DFT results

Within DFT-r2SCAN, KBaAl₄Si₄ (potassium barium aluminum silicide) in P4/mmm, #123 is found to have a density ρ of 2.80 g cm⁻³, a formation energy with respect to competing phases of 43 meV/atom, a cohesion energy of 3.78 eV atom⁻¹ and an electronic DOS g(E_F) of 0.31 per eV per atom. cubic perovskite SrFeO₃ was studied in r2SCANh, where its heat of formation equals -2.27 eV atom⁻¹. Pa₃NbSb₅ (protactinium niobium antimonide) in P6₃/mcm, #193 was studied in r2SCAN+rVV10, where its cell volume per atom equals 24.8 Å³ per atom. TlV2NSe2 in P4/mmm was studied in DFT-r2SCAN, where its cell volume per atom equals 19.3 Å³ per atom.